## HfGeSi4N8 (Pm)
DFT (PBEsol) results
remark: doubtful: the cell and its end members may not have kept one structure
enthalpy of mixing ΔH_mix from the P21/m end members GeSi₂N₄ and HfSi₂N₄: 33.19 meV per atom